| Formula | Space group | Theory | Result |
|---|---|---|---|
| ordered Ba$_{0.5}$Sr$_{0.5}$Ga$_{2}$ | P2/m | r2SCAN | electronic density of states near the Fermi level (within about 0.2 eV) 0.410 states/eV per atom |
| RuLaC$_{2}$ | Amm2 | PBEsol | electronic density of states near the Fermi level (within about 0.2 eV) 0.449 states/eV per atom; average electron speed at the Fermi level 3.641 10⁵ m/s; energy relative to the Cmcm phase 48.94 meV atom⁻¹ |